Compound & Symmetry & Method & Remark & Formation energy referenced to the R-3m phases of In$_{3}$Se and In$_{3}$S [meV atom⁻¹] \\
\hline
rhombohedral In$_{12}$SeS$_{3}$ & R-3m, #166 & r²SCAN+rVV10 & doubtful: it includes the strain energy of another functional's geometry & 2.418 \\
monoclinic In$_{6}$SeS & P2/m, #10 & r²SCAN+rVV10 & doubtful: it includes the strain energy of another functional's geometry & 2.724 \\